Calculated properties

Calculations on ordered W<sub>0.5</sub>Mo<sub>0.5</sub>Ru (Cmmm, orthorhombic) (on the lattice of WMoPt2) with MS2 yield a density of states within about 0.2 eV of the Fermi energy of 1.177 states/eV per atom and an average electron speed at the Fermi level of 4.444 10⁵ m/s.

With HSE06, we obtain for Cs<sub>2</sub>MgSe<sub>6</sub>Y<sub>2</sub>Zn (Amm2, orthorhombic) (remark: doubtful: it includes the strain energy of another functional's geometry) an energy of mixing ΔE<sub>mix</sub> (reference states: CsYZnSe<sub>3</sub> and CsYMgSe<sub>3</sub>, both in space group Cmcm) of 0.276 meV/atom.